Within PBEsol on r2SCAN geometries, La on V's site in VN in P-6m2 (rich limits set by the pure elements or spontaneous vacancies, ignoring other compounds) (remark: not checked against measurements) is found to have a dissolution energy of La from bulk La (V-rich) of 7.45 eV and a dissolution energy of La from bulk La (N-rich) of 4.70 eV.
bismuth interstitial in amorphous La2O3 (for q = -1, averaged over cells with only the lowest-energy site of each counted) was studied in r²SCAN (remark: a learned potential made the glass), where its Bader charge of Bi equals -0.53 e and its total magnetization equals 0.0 Bohr magnetons.
Within GGA-PBEsol, wurtzite ZnO with Sc on 12.5% of the cation sites and compensating vacancies on 6.25% of the cation sites (stress-free, one quasi-random Zn39Sc6O48 cell) (remark: the same calculation in r2SCAN+rVV10 missed its lab check) is found to have an ε_∞ perpendicular to c of 4.53 and an ε∞ (E ∥ c) of 4.61.
A platinum–sodium defect pair (Pt_Si–Na_i) in Si (charge -1, atom: Na with 9 Si at 2.51 to 2.85 Å and 1 Pt at 2.67 Å, part of the defect) was studied in HSE06 ΔSCF on r2SCAN geometries (remark: such values missed their lab check, which had only other elements; the ground state's spin is unsure; one k-point can split like atoms by about 0.3 eV), where its ΔE_B(Na 1s) relative to Na_i (q = +1) equals -0.87 eV.